Relaxed structures from a DFT study of S on O's site near the interface of amorphous HfO2 on monolayer WS2

They can include metastable forms and reference structures, such as a clean host or a free molecule. Learned potentials proposed many of the starting structures, and made any amorphous part.

A periodic cell (H8Hf46O95S33W16, charge +4), relaxed in r2SCAN+rVV10:
198
Lattice="12.6808 0 0 0 10.9819 0 0 0 19.6542" pbc="T T T"
S 7.554 1.477 1.446
S 7.551 6.948 1.441
S 10.729 6.95 1.419
S 1.234 6.977 1.43
S 2.823 9.723 1.445
S 9.144 9.735 1.443
S 12.329 9.729 1.421
S 1.226 1.467 1.479
S 4.39 1.48 1.459
S 10.74 1.484 1.475
S 2.806 4.214 1.49
S 5.967 4.202 1.467
S 9.153 4.19 1.472
S 12.321 4.206 1.462
S 4.381 6.97 1.471
S 5.971 9.719 1.467
W 12.302 0.543 3.028
W 2.829 0.554 3.03
W 5.98 0.557 3.024
W 9.134 0.563 3.011
W 1.222 3.301 3.032
W 4.399 3.289 3.046
W 7.558 3.297 3.026
W 10.73 3.296 3.048
W 5.973 6.043 3.022
W 9.141 6.041 3.001
W 2.8 6.067 3.026
W 12.33 6.072 2.991
W 1.227 8.804 2.998
W 4.396 8.798 3.025
W 7.554 8.784 2.998
W 10.744 8.789 2.971
S 10.718 6.97 4.535
S 9.149 9.679 4.524
S 1.216 1.421 4.575
S 10.694 1.444 4.592
S 4.413 1.455 4.601
S 7.557 1.468 4.593
S 2.821 4.246 4.601
S 5.985 4.223 4.597
S 9.136 4.228 4.593
S 12.308 4.278 4.569
S 1.219 6.989 4.574
S 4.399 6.971 4.59
S 7.564 6.965 4.568
S 2.81 9.698 4.583
S 5.992 9.701 4.588
S 12.311 9.679 4.553
Hf 1.13 3.174 6.612
H 9.084 10.123 6.661
H 11.169 7.608 6.825
O 12.019 2.599 6.949
O 2.901 2.36 7.13
H 9.013 3.48 7.213
O 12.025 7.623 7.278
O 12.04 10.866 7.33
H 6.271 5.437 7.418
O 9.285 10.755 7.364
Hf 10.692 1.272 7.554
O 6.749 6.27 7.557
O 1.426 4.846 7.664
O 3.61 6.496 7.776
O 4.407 9.759 7.78
O 8.953 2.834 7.939
O 1.972 9.932 7.937
O 5.318 3.861 7.983
Hf 3.326 0.55 8.202
O 5.308 1.069 8.236
Hf 3.571 4.642 8.38
O 11.098 4.855 8.43
Hf 12.632 6.017 8.429
Hf 0.02 9.387 8.379
O 7.674 8.923 8.522
Hf 3.264 8.248 8.578
Hf 6.716 2.608 8.709
Hf 6.092 10.137 8.832
O 1.236 7.645 8.93
S 1.461 2.17 8.956
O 7.592 0.639 9.262
Hf 7.25 6.947 9.284
O 9.209 6.43 9.411
O 10.811 8.861 9.441
Hf 9.179 10.074 9.44
O 10.488 0.81 9.46
O 5.333 8.047 9.546
O 7.541 4.445 9.629
O 2.453 3.218 9.715
Hf 9.655 4.405 9.764
O 0.403 1.732 9.967
O 3.131 0.23 10.229
O 3.815 5.226 10.297
O 0.505 9.807 10.318
O 12.414 6.341 10.433
O 6.041 2.506 10.552
O 3.04 8.192 10.641
O 11.258 3.331 10.781
O 5.851 10.549 10.75
O 8.501 8.533 10.891
O 8.683 2.668 10.99
Hf 10.221 7.393 10.963
O 6.49 6.185 11.142
Hf 0.896 7.982 11.144
Hf 4.61 6.931 11.259
Hf 1.188 0.446 11.426
Hf 7.217 1.022 11.447
Hf 10.442 1.604 11.375
O 8.997 10.926 11.357
O 10.251 5.439 11.473
Hf 6.899 4.125 11.654
Hf 3.078 3.825 11.767
Hf 4.123 10.203 11.81
Hf 12.128 4.751 12.016
O 1.496 5.076 12.008
O 11.711 8.182 12.112
O 12.101 0.69 12.334
O 1.992 2.133 12.3
O 5.003 4.04 12.483
O 5.148 8.544 12.478
O 2.153 10.053 12.484
Hf 8.301 9.242 12.821
O 4.572 0.605 13.032
O 9.324 7.361 13.042
O 1.53 7.718 12.99
O 6.99 2.35 13.054
O 8.275 4.616 13.088
O 3.774 6.402 13.064
O 7.136 10.795 13.16
O 9.874 1.666 13.337
O 12.307 3.453 13.533
O 9.997 9.767 13.58
O 12.179 6.039 13.693
O 2.866 3.947 13.84
Hf 1.87 5.981 14.053
Hf 11.062 7.899 14.129
Hf 11.191 0.307 14.246
O 6.074 5.882 14.212
Hf 1.373 2.486 14.301
Hf 5.035 7.642 14.344
Hf 8.594 2.954 14.373
Hf 8.101 6.233 14.448
O 7.196 8.251 14.393
Hf 1.643 9.323 14.415
Hf 5.947 0.821 14.478
Hf 4.756 4.381 14.599
O 12.292 9.514 14.555
O 1.74 0.421 14.707
O 3.579 8.981 14.876
O 4.839 2.392 15.231
O 10.048 6.096 15.187
Hf 11.599 4.687 15.338
O 0.997 4.487 15.416
O 1.359 7.424 15.388
O 12.486 1.651 15.467
O 3.538 5.851 15.479
O 7.556 1.704 15.573
O 10.217 3.184 15.598
O 7.821 4.467 15.553
O 5.729 10.243 15.68
O 10.2 0.475 15.906
O 10.017 8.631 15.914
O 2.298 2.473 16.193
O 5.287 7.728 16.367
O 12.032 6.435 16.505
O 7.901 6.876 16.505
Hf 7.1 8.825 16.605
O 5.333 4.448 16.661
O 1.665 9.552 16.663
Hf 1.302 0.595 16.796
Hf 3.934 9.413 16.879
Hf 11.262 1.993 17.166
Hf 4.275 2.312 17.192
Hf 10.216 7.038 17.173
O 8.114 10.436 17.183
O 11.885 3.99 17.284
Hf 0.868 7.633 17.305
O 3.366 0.417 17.376
Hf 1.289 3.88 17.395
Hf 7.25 5.012 17.39
Hf 10.281 10.095 17.444
O 12.098 0.021 17.499
Hf 3.855 5.918 17.497
Hf 7.789 1.467 17.557
O 3.107 7.83 17.841
O 1.696 5.832 17.901
O 5.854 1.449 18.001
O 11.661 8.367 17.999
O 0.6 2.101 18.105
O 3.315 3.9 18.095
O 7.859 3.359 18.172
O 5.693 9.346 18.157
O 9.768 1.161 18.292
O 9.212 5.576 18.261
O 9.005 8.431 18.301
O 5.715 6.068 18.547
H 5.88 10.217 18.543
H 9.593 4.786 18.663
H 5.878 6.909 18.995
H 8.864 8.235 19.233

A periodic cell (H8Hf46O95S33W16, charge +4), relaxed in r2SCAN+rVV10:
198
Lattice="12.6808 0 0 0 10.9819 0 0 0 19.6542" pbc="T T T"
S 7.469 1.438 1.443
S 1.169 6.933 1.432
S 10.648 6.909 1.421
S 9.059 9.681 1.444
S 12.251 9.681 1.421
S 1.149 1.422 1.479
S 4.308 1.438 1.468
S 10.661 1.44 1.466
S 2.732 4.169 1.494
S 5.888 4.161 1.474
S 9.077 4.152 1.475
S 12.246 4.165 1.453
S 4.304 6.921 1.479
S 7.477 6.905 1.451
S 2.747 9.682 1.452
S 5.888 9.672 1.476
W 2.746 0.512 3.039
W 5.899 0.514 3.028
W 9.052 0.515 2.998
W 12.221 0.499 3.022
W 1.144 3.261 3.028
W 7.482 3.255 3.028
W 10.658 3.253 3.044
W 2.725 6.014 3.036
W 5.898 6 3.03
W 9.067 5.998 3.009
W 12.256 6.032 2.982
W 7.475 8.739 3.007
W 10.665 8.746 2.973
W 1.151 8.759 3
W 4.315 8.753 3.034
W 4.319 3.247 3.055
S 10.651 6.928 4.538
S 9.071 9.642 4.528
S 1.124 1.394 4.574
S 4.332 1.412 4.608
S 7.483 1.423 4.59
S 10.603 1.388 4.567
S 2.73 4.184 4.619
S 5.91 4.177 4.603
S 9.067 4.179 4.596
S 12.243 4.248 4.555
S 1.143 6.941 4.573
S 4.321 6.924 4.598
S 7.491 6.921 4.576
S 12.232 9.637 4.55
S 2.728 9.655 4.59
S 5.912 9.659 4.595
O 11.751 2.646 6.661
Hf 0.964 3.022 6.739
H 11.285 7.51 6.75
H 9.098 10.161 6.652
O 2.67 2.121 7.2
H 9.05 3.429 7.224
O 12.093 7.566 7.283
O 12.07 10.862 7.279
H 6.229 5.445 7.385
O 9.301 10.762 7.384
Hf 10.723 1.252 7.574
O 6.731 6.255 7.556
O 1.422 4.714 7.756
O 3.554 6.467 7.812
O 4.407 9.755 7.764
O 1.978 9.903 7.939
O 8.968 2.833 7.99
O 5.248 3.823 7.993
Hf 3.314 0.524 8.199
O 5.303 1.057 8.206
Hf 0.013 9.381 8.347
Hf 3.533 4.629 8.46
O 11.151 4.844 8.471
Hf 0.009 5.993 8.488
O 7.695 8.907 8.526
O 0.497 2.231 8.641
Hf 3.268 8.246 8.579
Hf 6.684 2.603 8.709
Hf 6.106 10.127 8.792
O 1.246 7.664 8.989
O 7.579 0.635 9.265
Hf 7.264 6.916 9.279
O 9.226 6.409 9.418
O 10.832 8.833 9.426
Hf 9.199 10.046 9.447
O 10.558 0.753 9.496
O 5.352 8.035 9.517
O 7.524 4.465 9.615
Hf 9.655 4.381 9.74
O 2.577 3.142 9.846
S 0.963 2.849 9.993
O 3.031 0.334 10.196
O 3.867 5.267 10.345
O 0.49 9.917 10.265
O 12.436 6.387 10.485
O 6.007 2.522 10.553
O 3.075 8.294 10.644
O 5.77 10.568 10.69
O 11.234 3.247 10.755
O 8.548 8.522 10.895
O 8.641 2.674 10.983
Hf 10.26 7.359 10.973
O 6.516 6.211 11.162
Hf 0.889 8.09 11.153
Hf 4.645 6.99 11.261
Hf 1.204 0.547 11.354
Hf 7.154 1.007 11.438
Hf 10.37 1.574 11.39
O 8.951 10.923 11.352
O 10.298 5.389 11.455
Hf 6.941 4.13 11.653
Hf 3.203 3.864 11.847
Hf 4.088 10.239 11.794
Hf 12.199 4.721 11.963
O 1.575 5.077 12.053
O 11.723 8.249 12.107
O 12.113 0.764 12.273
O 2.086 2.152 12.372
O 5.14 8.611 12.479
O 2.094 10.158 12.456
O 5.096 4.063 12.556
Hf 8.348 9.26 12.819
O 4.606 0.64 12.994
O 9.37 7.367 13.038
O 1.576 7.774 12.97
O 7.021 2.336 13.051
O 8.292 4.63 13.091
O 3.816 6.437 13.064
O 7.117 10.774 13.137
O 9.876 1.666 13.355
O 12.354 3.463 13.514
O 12.206 6.051 13.631
O 10.039 9.798 13.571
O 2.94 3.981 13.902
Hf 1.919 6.018 14.043
Hf 11.106 7.913 14.133
Hf 11.242 0.344 14.231
O 6.1 5.935 14.243
Hf 1.427 2.521 14.321
Hf 5.071 7.693 14.348
Hf 8.606 2.968 14.382
Hf 8.126 6.255 14.446
O 7.234 8.276 14.386
Hf 1.672 9.371 14.416
Hf 5.968 0.844 14.473
O 12.324 9.546 14.552
O 1.783 0.454 14.736
Hf 4.818 4.417 14.662
O 3.609 9.035 14.869
O 10.064 6.095 15.177
O 4.869 2.404 15.26
Hf 11.632 4.711 15.291
O 1.03 4.526 15.405
O 1.404 7.468 15.365
O 12.52 1.682 15.463
O 3.58 5.896 15.499
O 7.574 1.715 15.579
O 10.245 3.21 15.573
O 7.81 4.481 15.55
O 5.763 10.271 15.678
O 10.246 0.491 15.884
O 10.036 8.646 15.895
O 2.322 2.506 16.221
O 12.057 6.51 16.411
O 5.32 7.776 16.366
O 7.934 6.894 16.499
Hf 7.137 8.849 16.611
O 5.354 4.464 16.704
O 1.687 9.585 16.661
Hf 1.325 0.628 16.814
Hf 3.966 9.449 16.884
Hf 11.283 2.032 17.152
Hf 4.294 2.342 17.219
Hf 10.242 7.053 17.156
O 8.149 10.468 17.168
O 11.898 4.047 17.252
Hf 0.888 7.672 17.283
O 3.387 0.445 17.397
Hf 1.301 3.924 17.394
Hf 7.282 5.042 17.402
Hf 10.308 10.121 17.423
O 12.122 0.052 17.501
Hf 3.871 5.953 17.519
Hf 7.801 1.489 17.569
O 3.134 7.867 17.839
O 1.699 5.878 17.891
O 5.87 1.476 18.025
O 11.682 8.378 17.984
O 0.595 2.151 18.101
O 3.322 3.944 18.108
O 7.889 3.382 18.166
O 5.728 9.383 18.156
O 9.79 1.192 18.265
O 9.239 5.601 18.262
O 9.025 8.454 18.272
O 5.744 6.106 18.544
H 5.909 10.249 18.556
H 9.621 4.822 18.685
H 5.912 6.924 19.029
H 8.896 8.288 19.212

A periodic cell (H8Hf46O95S33W16, charge +3, net moment 1 μB), relaxed in r2SCAN+rVV10:
198
Lattice="12.6808 0 0 0 10.9819 0 0 0 19.6542" pbc="T T T"
S 5.831 4.067 1.45
S 12.168 4.091 1.417
S 1.089 6.837 1.43
S 10.579 6.824 1.437
S 12.172 9.593 1.438
S 1.066 1.318 1.478
S 4.243 1.334 1.464
S 7.406 1.333 1.464
S 10.577 1.338 1.487
S 2.645 4.056 1.489
S 9.016 4.052 1.491
S 4.23 6.821 1.471
S 7.418 6.818 1.465
S 2.67 9.583 1.451
S 5.818 9.572 1.482
S 8.991 9.594 1.476
W 2.677 0.413 3.033
W 5.822 0.414 3.038
W 8.977 0.425 3.036
W 12.137 0.409 3.038
W 1.015 3.176 3.014
W 4.275 3.155 3.035
W 7.394 3.16 3.032
W 10.633 3.164 3.043
W 2.646 5.915 3.027
W 5.826 5.894 3.023
W 9.003 5.907 3.021
W 12.184 5.932 2.99
W 7.402 8.647 3.023
W 1.079 8.662 3.005
W 4.237 8.653 3.032
W 10.598 8.652 2.997
S 8.998 9.541 4.549
S 1.063 1.3 4.569
S 4.253 1.327 4.605
S 7.398 1.334 4.606
S 10.543 1.31 4.615
S 2.649 4.075 4.604
S 5.839 4.089 4.61
S 9.006 4.075 4.59
S 12.174 4.177 4.597
S 1.078 6.838 4.575
S 4.246 6.819 4.587
S 7.414 6.818 4.578
S 10.589 6.833 4.562
S 12.168 9.545 4.569
S 2.656 9.56 4.59
S 5.829 9.557 4.604
Hf 0.979 3.092 6.581
H 9.004 9.993 6.652
H 11.468 7.322 6.845
O 11.848 2.591 6.915
H 9.003 3.38 7.106
O 2.317 1.913 7.317
O 12.073 10.803 7.31
H 6.222 5.46 7.361
O 12.264 7.448 7.383
O 9.265 10.611 7.35
Hf 10.66 1.137 7.463
O 6.713 6.275 7.55
O 1.548 4.656 7.701
O 3.558 6.502 7.817
O 4.423 9.759 7.799
O 8.942 2.827 7.908
O 5.318 3.852 7.9
O 2.012 9.866 7.988
O 5.322 1.07 8.174
Hf 3.327 0.527 8.275
Hf 0.07 9.321 8.355
Hf 3.59 4.586 8.51
O 11.222 4.935 8.475
O 7.69 8.874 8.529
Hf 6.693 2.61 8.627
Hf 3.324 8.22 8.643
Hf 0.203 5.895 8.668
Hf 6.12 10.124 8.792
O 1.327 7.647 9.141
O 7.599 0.612 9.259
Hf 7.252 6.911 9.274
O 10.521 0.715 9.407
O 9.228 6.418 9.44
O 10.85 8.792 9.429
Hf 9.221 9.973 9.423
Hf 9.65 4.414 9.625
O 7.54 4.489 9.564
O 5.384 8.053 9.559
S 0.228 2.779 9.716
O 3.218 3.085 9.819
O 3.022 0.306 10.241
O 0.8 4.182 10.213
O 3.719 5.524 10.339
O 0.477 9.972 10.251
O 11.443 3.028 10.425
O 6.124 2.54 10.503
O 12.392 6.56 10.591
O 5.734 10.616 10.678
O 3.142 8.391 10.75
O 8.821 2.759 10.933
O 8.595 8.522 10.902
Hf 10.333 7.317 10.984
O 6.537 6.218 11.154
Hf 0.924 8.206 11.228
Hf 1.22 0.628 11.319
Hf 4.678 7.025 11.337
O 8.974 10.922 11.329
Hf 7.147 0.997 11.385
Hf 10.34 1.476 11.354
O 10.405 5.236 11.362
Hf 3.145 3.925 11.643
Hf 6.953 4.157 11.612
Hf 4.068 10.233 11.811
Hf 12.338 4.856 12.034
O 11.714 8.362 12.145
O 12.098 0.781 12.239
O 1.647 5.309 12.193
O 1.934 2.272 12.275
O 5.065 4.161 12.419
O 5.239 8.684 12.501
O 2.038 10.221 12.463
Hf 8.376 9.267 12.815
O 4.587 0.653 13.013
O 7.046 2.369 12.98
O 9.423 7.359 13.015
O 8.305 4.669 13.061
O 1.597 7.862 13.051
O 7.138 10.794 13.093
O 3.888 6.565 13.18
O 9.885 1.687 13.311
O 12.358 3.518 13.494
O 10.036 9.848 13.593
O 12.209 6.132 13.657
O 2.977 3.988 13.851
Hf 2.002 6.09 14.104
Hf 11.13 7.992 14.135
Hf 11.277 0.407 14.225
O 6.133 5.993 14.25
Hf 1.469 2.593 14.294
Hf 8.634 3.003 14.336
Hf 5.988 0.857 14.44
Hf 8.166 6.273 14.442
Hf 5.165 7.802 14.376
O 7.32 8.305 14.403
Hf 1.689 9.435 14.456
Hf 4.82 4.46 14.59
O 12.34 9.627 14.572
O 1.838 0.523 14.732
O 3.624 9.056 14.889
O 4.922 2.452 15.207
O 10.102 6.15 15.198
Hf 11.651 4.756 15.312
O 12.557 1.735 15.442
O 1.051 4.564 15.39
O 1.38 7.529 15.418
O 7.608 1.74 15.522
O 10.273 3.243 15.536
O 7.863 4.506 15.528
O 3.58 5.863 15.553
O 5.808 10.247 15.61
O 10.277 0.541 15.874
O 10.078 8.684 15.903
O 2.375 2.568 16.208
O 5.356 7.805 16.404
O 12.082 6.495 16.518
O 7.967 6.917 16.505
Hf 7.183 8.875 16.646
O 5.392 4.478 16.669
O 1.72 9.642 16.691
Hf 1.383 0.69 16.807
Hf 3.992 9.482 16.899
Hf 11.325 2.06 17.141
O 8.192 10.508 17.133
Hf 4.352 2.413 17.175
O 11.934 4.053 17.244
Hf 10.264 7.09 17.177
Hf 0.914 7.707 17.33
O 3.444 0.497 17.361
Hf 1.346 3.964 17.391
Hf 7.313 5.058 17.381
Hf 10.353 10.162 17.415
O 12.163 0.102 17.483
Hf 7.851 1.526 17.514
Hf 3.91 5.976 17.543
O 1.742 5.908 17.912
O 3.161 7.902 17.851
O 5.92 1.5 17.962
O 11.694 8.442 17.992
O 0.652 2.188 18.093
O 7.931 3.403 18.14
O 3.37 3.977 18.113
O 5.761 9.499 18.139
O 9.825 1.227 18.248
O 9.261 5.625 18.264
O 9.026 8.501 18.264
O 5.79 6.082 18.547
H 5.922 10.394 18.486
H 9.632 4.864 18.727
H 5.981 6.796 19.167
H 8.898 8.411 19.216

A periodic cell (H8Hf46O95S33W16, charge +3, net moment 1 μB), relaxed in r2SCAN+rVV10:
198
Lattice="12.6808 0 0 0 10.9819 0 0 0 19.6542" pbc="T T T"
S 1.031 7.015 1.427
S 4.195 7.012 1.448
S 7.369 7.006 1.446
S 10.533 6.996 1.432
S 2.62 9.766 1.436
S 8.941 9.782 1.446
S 12.123 9.777 1.422
S 1.025 1.519 1.491
S 4.196 1.526 1.452
S 7.361 1.529 1.454
S 10.541 1.537 1.489
S 5.78 4.248 1.463
S 8.957 4.249 1.485
S 2.604 4.26 1.464
S 12.119 4.256 1.454
S 5.767 9.774 1.466
W 2.637 0.593 3.023
W 5.779 0.611 3.027
W 8.934 0.612 3.016
W 12.105 0.585 3.031
W 4.194 3.348 3.029
W 7.362 3.348 3.034
W 1.024 3.377 3.035
W 2.615 6.1 3.007
W 5.781 6.093 3.011
W 8.948 6.097 3.015
W 12.127 6.102 2.997
W 1.028 8.844 2.99
W 4.193 8.841 3.014
W 7.349 8.835 2.998
W 10.546 8.835 2.978
W 10.544 3.361 3.054
S 1.034 1.508 4.547
S 8.943 9.724 4.518
S 4.206 1.52 4.594
S 7.356 1.517 4.599
S 10.5 1.499 4.59
S 2.623 4.29 4.592
S 5.776 4.277 4.589
S 8.943 4.282 4.602
S 12.126 4.311 4.591
S 1.035 7.017 4.559
S 4.199 7.012 4.572
S 7.36 7.019 4.569
S 10.534 7.017 4.554
S 2.607 9.739 4.581
S 12.118 9.72 4.551
S 5.78 9.75 4.587
H 9.016 9.982 6.643
H 11.212 7.74 6.89
O 11.789 2.655 7.034
Hf 0.82 1.706 7.148
H 8.857 3.519 7.056
O 12.034 0.096 7.226
O 12.099 7.778 7.275
O 9.304 10.598 7.33
O 2.679 2.456 7.352
H 6.18 5.519 7.37
Hf 10.416 1.343 7.471
O 6.824 6.23 7.529
O 8.797 2.813 7.727
O 3.801 6.341 7.7
O 5.338 3.807 7.865
O 1.492 4.905 7.86
O 1.639 0.111 8.116
O 5.408 1.045 8.133
O 4.13 9.792 8.15
Hf 3.436 4.442 8.315
Hf 0.091 6.086 8.386
Hf 0.005 9.544 8.427
O 11.19 4.947 8.468
O 7.627 8.9 8.543
Hf 6.716 2.671 8.62
Hf 3.451 1.039 8.663
O 1.407 7.995 8.727
Hf 3.5 7.958 8.705
Hf 6.032 10.126 8.811
O 7.608 0.59 9.246
Hf 7.295 6.885 9.273
O 10.466 0.841 9.377
O 9.287 6.483 9.426
O 10.889 8.968 9.403
Hf 9.142 10.052 9.42
O 7.643 4.467 9.582
O 5.402 7.883 9.609
S 0.63 2.374 9.726
O 3.409 2.799 9.8
Hf 9.768 4.479 9.752
O 3.649 5.364 10.212
O 0.526 9.881 10.339
O 1.003 3.769 10.36
O 12.614 6.527 10.383
O 3.102 0.194 10.471
O 6.112 2.527 10.499
O 11.258 3.257 10.733
O 5.791 10.575 10.712
O 3.136 8.08 10.789
Hf 10.357 7.433 10.95
O 8.612 8.546 10.882
O 8.699 2.655 11
O 6.63 6.158 11.154
Hf 1.037 8.08 11.223
O 9.012 10.928 11.333
Hf 7.22 1.03 11.396
Hf 10.42 1.554 11.368
O 10.476 5.46 11.406
Hf 4.696 6.704 11.407
Hf 1.282 0.452 11.486
Hf 3.084 3.818 11.592
Hf 6.979 4.117 11.601
Hf 12.361 4.722 11.903
Hf 4.15 10.066 11.869
O 1.663 5.256 12.128
O 11.79 8.254 12.124
O 12.11 0.705 12.288
O 2.004 2.139 12.322
O 5.016 4.331 12.299
O 5.33 8.482 12.443
O 2.129 9.986 12.52
Hf 8.378 9.257 12.809
O 6.955 2.382 13.026
O 8.355 4.621 13.045
O 9.422 7.358 13
O 4.565 0.471 13.108
O 1.538 7.74 13.09
O 7.175 10.807 13.11
O 9.901 1.649 13.328
O 3.866 6.518 13.276
O 12.417 3.472 13.463
O 10.062 9.785 13.569
O 12.252 6.037 13.662
O 2.987 3.914 13.784
Hf 1.959 5.976 14.096
Hf 11.154 7.888 14.109
Hf 11.277 0.319 14.226
O 6.15 5.937 14.238
Hf 1.475 2.516 14.296
Hf 8.641 2.954 14.335
Hf 8.191 6.231 14.418
Hf 5.202 7.762 14.369
O 7.344 8.27 14.412
Hf 5.99 0.803 14.462
Hf 1.695 9.308 14.489
Hf 4.809 4.424 14.581
O 12.347 9.527 14.581
O 1.805 0.421 14.718
O 3.66 9.002 14.888
O 4.92 2.412 15.195
O 10.124 6.103 15.169
Hf 11.672 4.688 15.272
O 12.559 1.68 15.439
O 1.066 4.465 15.396
O 7.627 1.69 15.534
O 10.28 3.197 15.534
O 7.887 4.468 15.516
O 1.453 7.423 15.457
O 3.533 5.69 15.595
O 5.838 10.181 15.632
O 10.277 0.484 15.883
O 10.096 8.628 15.905
O 2.392 2.483 16.2
O 5.374 7.724 16.401
O 12.106 6.429 16.495
O 7.992 6.862 16.498
Hf 7.204 8.813 16.643
O 5.417 4.418 16.668
O 1.742 9.557 16.712
Hf 1.395 0.609 16.794
Hf 4.012 9.396 16.904
Hf 11.338 2 17.13
Hf 4.365 2.34 17.167
O 11.951 3.988 17.239
Hf 10.292 7.03 17.157
O 8.208 10.441 17.162
O 3.464 0.419 17.35
Hf 1.355 3.886 17.386
Hf 7.33 5.005 17.365
Hf 0.936 7.617 17.351
Hf 10.37 10.095 17.418
O 12.18 0.029 17.471
Hf 7.876 1.468 17.514
Hf 3.922 5.881 17.553
O 3.183 7.812 17.86
O 5.941 1.438 17.956
O 1.746 5.816 17.96
O 11.722 8.362 18.003
O 0.667 2.111 18.089
O 7.954 3.353 18.136
O 3.388 3.883 18.13
O 5.78 9.403 18.154
O 9.85 1.164 18.262
O 9.29 5.571 18.255
O 9.065 8.433 18.285
H 5.948 10.298 18.495
O 5.807 6.028 18.553
H 9.671 4.784 18.66
H 5.987 6.807 19.093
H 8.947 8.255 19.223

A periodic cell (H8Hf46O95S33W16, charge +2), relaxed in r2SCAN+rVV10:
198
Lattice="12.6808 0 0 0 10.9819 0 0 0 19.6542" pbc="T T T"
S 1.283 1.212 1.448
S 4.448 1.223 1.436
S 7.617 1.228 1.42
S 10.794 1.23 1.448
S 6.027 3.97 1.441
S 9.22 3.96 1.446
S 12.384 3.974 1.443
S 7.618 6.708 1.447
S 10.798 6.712 1.427
S 12.393 9.459 1.429
S 2.868 3.971 1.476
S 1.296 6.731 1.45
S 4.429 6.723 1.484
S 6.034 9.444 1.468
S 2.882 9.466 1.454
S 9.212 9.47 1.47
W 2.885 0.307 3.019
W 6.042 0.305 2.999
W 9.195 0.319 3
W 12.355 0.292 3.002
W 4.463 3.038 3.02
W 1.28 3.051 3.003
W 7.62 3.055 2.994
W 10.795 3.051 3.019
W 2.859 5.811 3.036
W 6.036 5.796 3.016
W 9.211 5.798 2.999
W 12.391 5.823 3
W 4.454 8.549 3.038
W 7.616 8.533 3.016
W 10.812 8.537 2.993
W 1.291 8.554 3.018
S 1.247 1.181 4.531
S 9.213 9.444 4.54
S 4.483 1.208 4.572
S 7.613 1.23 4.566
S 10.758 1.206 4.569
S 2.882 3.969 4.584
S 6.05 3.966 4.574
S 9.2 3.972 4.569
S 12.377 4.011 4.555
S 1.281 6.733 4.592
S 4.463 6.715 4.595
S 7.629 6.707 4.573
S 10.788 6.716 4.558
S 12.376 9.446 4.566
S 2.871 9.465 4.596
S 6.05 9.465 4.592
Hf 1.2 2.856 6.682
H 9.035 10.014 6.701
O 2.81 1.771 6.796
O 12.028 2.424 6.95
H 11.273 7.192 7.139
H 9.046 3.397 7.205
H 6.313 5.433 7.407
O 12.01 10.649 7.398
O 9.223 10.7 7.354
O 1.629 4.607 7.538
O 12.168 7.316 7.48
Hf 10.713 1.114 7.556
O 6.715 6.301 7.56
O 3.639 6.554 7.641
O 5.303 3.833 7.847
O 4.378 9.71 7.835
O 8.954 2.784 7.954
O 1.955 9.731 8.013
Hf 3.243 0.448 8.227
O 5.249 1.045 8.245
Hf 3.614 4.725 8.294
Hf 0.007 9.145 8.438
O 11.131 4.807 8.489
O 7.618 8.936 8.52
Hf 6.66 2.59 8.687
Hf 0.188 5.644 8.742
Hf 3.295 8.166 8.707
Hf 6.046 10.162 8.865
O 1.358 7.426 9.131
S 1.364 2.124 9.171
O 7.551 0.661 9.255
Hf 7.23 6.985 9.291
O 9.171 6.414 9.446
O 10.749 8.851 9.436
O 10.52 0.753 9.472
O 2.819 2.914 9.541
Hf 9.137 10.047 9.461
O 7.472 4.441 9.581
O 5.299 8.006 9.618
Hf 9.622 4.383 9.735
O 3.69 5.414 10.163
O 3.125 0.123 10.268
O 0.881 4.435 10.261
O 0.513 9.736 10.341
O 5.965 2.543 10.526
O 12.161 6.577 10.485
O 11.206 3.257 10.728
O 3.085 8.225 10.846
O 5.819 10.579 10.78
O 8.476 8.562 10.886
O 8.61 2.679 10.978
Hf 10.226 7.375 10.993
O 6.543 6.248 11.145
Hf 1.203 0.485 11.28
Hf 0.904 7.912 11.265
O 8.92 10.954 11.346
Hf 7.144 1.084 11.444
Hf 10.372 1.603 11.361
Hf 4.635 6.862 11.426
Hf 2.679 4.093 11.498
O 10.233 5.375 11.48
Hf 6.804 4.187 11.592
Hf 12.177 4.784 11.81
Hf 4.077 10.156 11.822
O 1.523 5.711 12.101
O 12.084 0.752 12.239
O 1.809 2.3 12.154
O 11.664 8.308 12.166
O 4.851 4.464 12.274
O 5.274 8.585 12.472
O 2.116 10.317 12.549
Hf 8.294 9.341 12.805
O 4.561 0.598 13.029
O 6.862 2.476 13.022
O 9.308 7.442 13.036
O 8.164 4.719 13.055
O 1.495 8.001 13.138
O 7.158 10.925 13.197
O 9.837 1.756 13.32
O 3.775 6.648 13.306
O 12.343 3.619 13.455
O 9.982 9.886 13.569
O 2.746 4.12 13.654
O 12.177 6.192 13.706
Hf 1.8 6.181 14.124
Hf 11.073 8.012 14.118
Hf 11.195 0.426 14.205
Hf 1.357 2.642 14.227
Hf 8.548 3.07 14.31
O 6.031 6.054 14.268
Hf 8.077 6.334 14.426
Hf 5.102 7.895 14.398
O 7.241 8.384 14.436
Hf 5.885 0.938 14.45
Hf 4.626 4.585 14.47
Hf 1.622 9.533 14.483
O 12.263 9.662 14.619
O 1.752 0.608 14.739
O 3.565 9.145 14.912
O 4.782 2.583 15.105
O 10.014 6.228 15.187
Hf 11.57 4.833 15.263
O 12.469 1.811 15.417
O 0.95 4.628 15.396
O 7.522 1.84 15.53
O 10.196 3.318 15.508
O 7.838 4.578 15.535
O 1.353 7.622 15.482
O 3.386 5.807 15.586
O 5.734 10.309 15.635
O 10.193 0.605 15.864
O 9.952 8.77 15.918
O 2.293 2.672 16.161
O 5.269 7.853 16.436
O 11.996 6.6 16.497
O 7.873 6.98 16.502
O 5.31 4.551 16.627
Hf 7.118 8.953 16.638
O 1.653 9.739 16.737
Hf 1.309 0.789 16.8
Hf 3.913 9.566 16.915
Hf 11.238 2.146 17.104
Hf 4.268 2.547 17.101
O 11.841 4.139 17.235
Hf 10.166 7.164 17.156
O 8.101 10.598 17.181
O 3.374 0.602 17.331
Hf 1.253 4.058 17.362
Hf 7.218 5.123 17.352
Hf 0.823 7.792 17.351
Hf 10.268 10.239 17.4
O 12.079 0.19 17.483
Hf 7.768 1.624 17.504
Hf 3.826 6.047 17.521
O 5.823 1.613 17.911
O 1.637 5.988 17.945
O 3.087 7.973 17.878
O 11.583 8.522 18.011
O 0.584 2.281 18.084
O 3.285 4.059 18.11
O 9.749 1.345 18.242
O 7.83 3.492 18.181
O 5.678 9.579 18.159
O 9.182 5.7 18.266
O 8.903 8.557 18.255
H 5.852 10.488 18.461
H 9.563 4.902 18.65
O 5.716 6.148 18.552
H 5.898 6.974 19.015
H 8.765 8.431 19.199
